DFT results

formula	space group	functional	result
InKSe2	I-42d, No. 122	HSE	magnetic moment per atom 0.0 μB per atom
W2B (ditungsten boride)	I4/mcm, No. 140	r²SCAN	rigidity modulus 168 GPa; Young modulus 435 GPa
SrBaNI	R-3m, No. 166	r2SCAN+rVV10	rigidity modulus 24 GPa; Young modulus 61 GPa
InCu4Mg	F-43m, No. 216	r²SCAN	density ρ 7.66 g/cm³; energy relative to competing phases -22 meV per atom; cohesive energy (E_coh) 3.40 eV atom⁻¹; density of states at the Fermi energy 0.43 per eV per atom